Calculated properties

We ran SG4 on Cd2Zn5S5Se2 [#160] and found that its directionally averaged hole effective mass (harmonic mean) is 0.308 m₀.
In the lab, unstrained Ga2Te3 (α, cubic, F-43m) shows a hole mass of 0.23 m_e. We ran LDA on Ga2Te3 [I41md] (on the lattice of Al2Te3) and found that its directionally averaged hole effective mass (harmonic mean) is 0.277 m₀.
We ran rVV10 on C4H12Ag2N4O8Pt [#14] (at 0.5 GPa) (remark: doubtful) and found that its directionally averaged hole effective mass (harmonic mean) is 0.930 m₀.
We ran HSE on C10H14N4NiO10 [#2] (at 6 GPa) (remark: doubtful) and found that its directionally averaged hole effective mass (harmonic mean) is 4.282 m₀.
When CuAgSb2O4 [P1] is calculated with GGA-PBEsol (remark: doubtful: it relaxed to a cell whose proportions differ from the given one's by over 8%), the directionally averaged hole effective mass (harmonic mean) is 2.345 m₀.
We ran r²SCAN-L on lithium bismuth oxide (Li3BiO4) [#121] and found that its directionally averaged hole effective mass (harmonic mean) is 1.256 m₀.
When cesium uranium sulfide (Cs2US4) [#139] is calculated with GAM, the directionally averaged hole effective mass (harmonic mean) is 0.586 m₀, the arithmetic mean of the Voigt and Reuss shear moduli is 10.81 GPa, the modulus of elasticity (Hill average) is 28.42 GPa, the second-order elastic constant C11 is 65.22 GPa and the second-order elastic constant C12 is 11.75 GPa.
When Ca5S4Se [C2/m] (+1.5% shear strain between [001] and [010]) is calculated with r²SCAN, the directionally averaged hole effective mass (harmonic mean) is 0.558 m₀, the total energy per atom referenced to zero strain is 0.798 meV/atom and the τ is 0.720 GPa.